{"compound": "tetragonal CuRb2Cl2F2", "space_group": "I4/mmm, No. 139", "method": "r²SCAN+U", "V/N [Å3/atom]": 22}
{"compound": "trigonal FeMnKCl6", "space_group": "P312, No. 149", "method": "r²SCAN+U+rVV10", "V/N [Å3/atom]": 26}
{"compound": "monoclinic AcCeNa2Te4", "space_group": "P2/m, No. 10", "method": "r²SCAN+rVV10", "V/N [Å3/atom]": 35}
{"compound": "orthorhombic PdCo", "space_group": "Pmma, No. 51", "method": "r²SCAN", "V/N [Å3/atom]": 13}